Calculated properties

PBEsol+SOC run on monoclinic NaMg2InSe3S [Cm] (remark: doubtful: it includes the strain energy of another functional's geometry) finished: mixing enthalpy with respect to I-42m NaMg2InSe4 and I-42m NaMg2InS4 = 1.553 meV atom⁻¹